DFT results

When Ba2AgAl2O6 [C2/m] is calculated with SevenNet-l3i5 (machine-learned potential), the heat of formation is -2.36 eV/atom.